DFT results

Crystal	Space group	System	Functional	Remark	Result
RuCuAl4	P4/mmm	+2% biaxial strain in the (001) plane	DFT (PBEsol)	-	density of states within about 0.2 eV of the Fermi energy 0.352 states/eV per atom; strain energy E_s 8.443 meV/atom; average in-plane stress (tensile positive) 4.052 GPa
CoNi3SiGe3	Pm	-	AM05	-	density of states within about 0.2 eV of the Fermi energy 0.298 states/eV per atom
Sr2HfRuO6	I4/m, tetragonal	-	AM05	-	density of states within about 0.2 eV of the Fermi energy 0.290 states/eV per atom; spin polarization P close to the Fermi level -90.89 %; maximum site-projected spin moment 1.057 Bohr magnetons
LuLaTe6	-	sheet	DFT (PBE)	doubtful	density of states within about 0.2 eV of the Fermi energy 0.258 states/eV per atom
Ir4Cd	R-3m, rhombohedral	+1.5% isotropic strain within the (0001) plane	DFT (PBEsol)	-	density of states within about 0.2 eV of the Fermi energy 0.923 states/eV per atom; strain energy E_s 12.47 meV/atom; average in-plane stress (tensile positive) 8.714 GPa
TaNbP2	P3m1, trigonal	-	DFT (PBEsol)	doubtful	density of states within about 0.2 eV of the Fermi energy 0.419 states/eV per atom
IrCoAl2	P4/mmm, tetragonal	-	DFT (r2SCAN)	-	density of states within about 0.2 eV of the Fermi energy 0.227 states/eV per atom; ⟨v_F⟩ 6.105 10⁵ m/s; spin polarization P close to the Fermi level 40.56 %; maximum site-projected spin moment 0.672 Bohr magnetons
aluminium telluride	P-3m1, trigonal	-	r²SCAN+rVV10	-	density of states within about 0.2 eV of the Fermi energy 0.274 states/eV per atom